Calculated properties

formula	system	theory	remark	result
methylated amorphous SiO2 (a model of SiOCH), with 2.8 Si-CH3 and 1.4 OH per nm²	reaction O-H* + HfCl4 → O-HfCl3* + HCl at a full inhibitor layer of (dimethylamino)trimethylsilane (bound by SiMe3(NMe2) + H* → SiC3H9* + C2H7N; 0.7 per nm²), 1.45 nm² cell	HSE06-D3(BJ)//r2SCAN+rVV10	not checked against measurements; one patch of a glass that a learned potential made; the slab may have a lower form	ΔE_TS (vs. separated reactants) 0.14 eV; activation energy from the adsorbed state 0.77 eV; inhibitor-induced shift in transition-state energy (inhibited minus uninhibited surface, each at its best site) 0.54 eV; reaction energy to the adsorbed products, relative to the separated reactants -0.17 eV; E(separated products) − E(separated reactants) 0.16 eV
clean Cu(111)	reaction [C6H13S]* + Ru(tmm)(CO)3 → [C6H13S]Ru(tmm)(CO)2* + CO (Ru(tmm)(CO)3 = tricarbonyl(trimethylenemethane)ruthenium) at a full inhibitor layer of hexanethiol (bound by HexSH → C6H13S* + ½ H2; 6.1 per nm²), less one molecule per cell,, supercell area of 1.48 nm²	optB88-vdW//r2SCAN+rVV10	not checked against measurements; a structure isn't fully relaxed; from a constrained structure, not a true saddle	ΔE_TS (vs. separated reactants) 2.81 eV; activation energy from the adsorbed state 3.56 eV
amorphous HfO₂ with 6.7 OH/nm²	reaction O-[C3H9Si]* + HfI4 → O-HfI3* + [C3H9Si]I at a full inhibitor layer of (dimethylamino)trimethylsilane (bound by SiMe3(NMe2) + H* → SiC3H9* + C2H7N; 2.5 per nm²), supercell area of 1.19 nm²	r2SCAN+rVV10	not checked against measurements; from a constrained structure, not a true saddle; one patch of a glass that a learned potential made	ΔE_TS (vs. separated reactants) -0.10 eV; activation energy from the adsorbed state 0.84 eV
bare Ru(0001)	reaction [C5H14NSi]* + RuCpEt(CO)2 → Et* + [C5H14NSi]Ru(C5H5)(CO)2* (RuCpEt(CO)2 = dicarbonyl(cyclopentadienyl)(ethyl)ruthenium) at a full inhibitor layer of (dimethylamino)trimethylsilane (bound by SiMe3(NMe2) → SiC5H14N* + ½ H2; 1.9 per nm²), 1.57 nm² cell	rev-vdW-DF2//r2SCAN+rVV10	not checked against measurements; from a constrained structure, not a true saddle	ΔE_TS (vs. separated reactants) 2.96 eV; activation energy from the adsorbed state 3.43 eV
NH₂/NH-terminated amorphous Si₃N₄ (4.3 NH₂/nm², 4.3 NH/nm²)	reaction Mo(cht)(CO)3 → Mo(cht)(CO)2* + CO (Mo(cht)(CO)3 = tricarbonyl(cycloheptatriene)molybdenum) at a full inhibitor layer of acetic acid (bound by AcOH + NH2* → C2H3O2* + NH3; 4.3 per nm²), less one molecule per cell,, supercell area of 1.16 nm²	rev-vdW-DF2//r2SCAN+rVV10	not checked against measurements; its edge-sharing tetrahedra may be unusually reactive; one patch of a glass that a learned potential made; the slab has a lower form	ΔE_TS (vs. separated reactants) 1.07 eV; activation energy from the adsorbed state 1.81 eV; inhibitor-induced shift in transition-state energy (inhibited minus uninhibited surface, each at its best site) 0.34 eV; reaction energy to the adsorbed products, relative to the separated reactants 0.92 eV; E(separated products) − E(separated reactants) 1.10 eV
amorphous Al₂O₃ with 7.2 OH/nm²	reaction [C6H5N]H* + MoO2Cl2 → [C6H5N]MoO2Cl* + HCl at a full inhibitor layer of aniline (bound by aniline + OH* → C6H6N* + H2O; 4.5 per nm²), less one molecule per cell,, supercell area of 1.11 nm²	r2SCAN+rVV10	not checked against measurements; one patch of a glass that a learned potential made; the slab has a lower form	ΔE_TS (vs. separated reactants) 0.11 eV; activation energy from the adsorbed state 0.72 eV; reaction energy to the adsorbed products, relative to the separated reactants -0.29 eV; E(separated products) − E(separated reactants) -0.07 eV
clean W(110)	reaction Mo(NMe2)4 → Mo(NMe2)3* + NMe2* (Mo(NMe2)4 = tetrakis(dimethylamido)molybdenum) at a full inhibitor layer of aniline (bound by aniline → C6H6N* + ½ H2; 2.0 per nm²), less one molecule per cell,, supercell area of 1.48 nm²	optB88-vdW//r2SCAN+rVV10	not checked against measurements	ΔE_TS (vs. separated reactants) -2.37 eV; activation energy from the adsorbed state 0.05 eV; inhibitor-induced shift in transition-state energy (inhibited minus uninhibited surface, each at its best site) 1.80 eV; reaction energy to the adsorbed products, relative to the separated reactants -2.99 eV
clean TiN(100)	reaction [C5H7O2]* + Zr(NMe2)4 → NMe2* + [C5H7O2]Zr(NMe2)3* (Zr(NMe2)4 = tetrakis(dimethylamido)zirconium) at a full inhibitor layer of acetylacetone (enol) (bound by Hacac → C5H7O2* + ½ H2; 3.4 per nm²), less one molecule per cell,, supercell area of 1.78 nm²	r2SCAN+rVV10	not checked against measurements	ΔE_TS (vs. separated reactants) 0.48 eV; activation energy from the adsorbed state 1.26 eV
amorphous MoO3 with 4.1 OH per nm² (a model of molybdenum's native oxide)	reaction Hf(NMe2)4 → Hf(NMe2)3* + NMe2* (Hf(NMe2)4 = tetrakis(dimethylamido)hafnium) at a full inhibitor layer of acetic acid (bound by AcOH + OH* → C2H3O2* + H2O; 4.1 per nm²), less one molecule per cell,, 1.46 nm² cell	rev-vdW-DF2//r2SCAN+rVV10	not checked against measurements; a structure isn't fully relaxed; from a constrained structure, not a true saddle; one patch of a glass that a learned potential made; the reference layer relaxed to a lower form	ΔE_TS (vs. separated reactants) -1.13 eV; inhibitor-induced shift in transition-state energy (inhibited minus uninhibited surface, each at its best site) -0.05 eV